Simulation summary

[PBEsol] Ba2MgCdAu4Zn4 (space group C2/m): volume = 21.9 Å³/atom
[r2SCAN+rVV10] Nb2Sn (space group Cmmm): volume = 18.9 Å³/atom
[PBEsol] Al4N3P (space group Cm): volume = 12.6 Å³/atom
[PBEsol] NbSi2C3 (space group I-4m2): volume = 11.6 Å³/atom
[r2SCAN] MgHgZnTe3 (space group P2): volume = 29.2 Å³/atom
[PBEsol] Al2Co (space group P4/mmm): volume = 14.6 Å³/atom
[r2SCAN] In2Al2N3P (space group P3m1): volume = 14.8 Å³/atom
[HSE06] La2GaNiO6 (space group R-3): volume = 11.5 Å³/atom
[PET-OMAD-S+D3(BJ) (machine-learned potential)] BaZrAsPO8 (space group Cm), -2.4% biaxial strain in the (001) plane: volume = 14.5 Å³/atom
[HSE12s] MgZrZn (space group P4/nmm), +1.2% biaxial strain in the (001) plane: volume = 20.2 Å³/atom
[PBE0] PbSn5Te6 (space group C2/m): volume = 32.6 Å³/atom
[r2SCAN] SrIrCuZn (space group R3m): volume = 21.2 Å³/atom